Within r2SCAN+U, SrCoNpO5 (C2/c) is found to have an average Bader charge of Sr of 1.67 e, an average Bader charge of Co of 1.38 e, an average Bader charge of Np of 2.83 e and an average Bader charge of O of -1.18 e.

Within r2SCAN meta-GGA, Hf4CuC2 (Cmcm) is found to have an average Bader charge of Hf of 1.58 e, an average Bader charge of Cu of -1.86 e and an average Bader charge of C of -2.24 e.

Ba5Sn4 (C2/m) was studied in r2SCAN meta-GGA, where its average Bader charge of Ba equals 1.15 e and its average Bader charge of Sn equals -1.44 e.

rutile-type ZrO2 was studied in r2SCAN meta-GGA, where its average Bader charge of Zr equals 2.71 e and its average Bader charge of O equals -1.36 e.